Formula, Space group, System, Functional, Remark, Result
NiAs-type CuSn, "P63/mmc, hexagonal", at p = 3 GPa, LDA, -, density of states within about 0.2 eV of the Fermi level 0.321 states/eV per atom; mean Fermi velocity 11.68 10⁵ m/s
CeYCo4Si4, C2/m, -1% biaxial strain in the (001) plane, LDA, doubtful, density of states within about 0.2 eV of the Fermi level 0.857 states/eV per atom